Q: What does HSE give for the As-Cl pair (As_Si–Cl_i) in elemental silicon (in its lowest form at each charge)?
A: The defect relaxation volume for q = 0 is 21.0 Å³, the lowest (most negative or least positive) strain derivative of the formation energy among defect orientations, (001) biaxial tension, q = 0 is -178 meV/%, the upper bound over defect orientations of the formation energy change per unit tensile biaxial strain in the (001) plane, defect charge 0 is -153 meV/%, the dE_f/dε for uniaxial stress ∥ [110] (ε > 0 in tension, q = 0, min. over orientations) is -183 meV/% and the highest slope of formation energy vs. tensile strain among defect orientations, uniaxial stress along [110], charge 0 is 17 meV/%.

Q: What does HSE06 on r²SCAN geometries give for an O atom (bonded to 2 Ga and 1 Zn; 3.29 Å from the defect) at an O vacancy (charge 0; the missing O was bonded to 1 In and 3 Zn; nearest metals In at 1.4 Å, Zn at 1.7 Å, Zn at 2.1 Å, Zn at 2.4 Å and Ga at 3.7 Å) in amorphous phase of InGaZnO4 (270 K/ps quench) (remark: such values missed their lab check; a learned potential made the glass)?
A: The ¹⁷O quadrupole coupling constant (C_Q) is 5.27 MHz.